Calculated properties

## rhombohedral KAgF6 (R-3m, No. 166)
DFT (r2SCAN) results
remark: without LO-TO splitting
highest zone-center phonon: 628 cm-1

## monoclinic ordered Al1.5In0.5S3 (Cm, No. 8)
DFT (PBEsol) results
remark: without LO-TO splitting
highest zone-center phonon: 514 cm-1

## rhombohedral Y2VPt3 (R-3m, No. 166)
PET-OMat-S (machine-learned potential) results
remark: without LO-TO splitting
highest zone-center phonon: 237 cm-1

## orthorhombic Ca2BiInS5 (Cmc21, No. 36)
DFT (PBEsol) results
remark: without LO-TO splitting
highest zone-center phonon: 367 cm-1

## tetragonal AgCu2Br4 (I-4, No. 82)
hybrid DFT (HSE06) results
remark: without LO-TO splitting
highest zone-center phonon: 177 cm-1

## BaPtZn (P-6m2)
PET-MAD-S 1.6 (machine-learned potential) results
remark: without LO-TO splitting
highest zone-center phonon: 173 cm-1

## orthorhombic Mg2Zn2S3Te (Amm2, No. 38), at 3 GPa
DFT (PBEsol) results
remark: without LO-TO splitting
highest zone-center phonon: 411 cm-1

## monoclinic Mg2SnS3O (Cm, No. 8), strained +3.6% in shear between [001] and [010]
hybrid DFT (HSE06) results
remark: without LO-TO splitting
highest zone-center phonon: 572 cm-1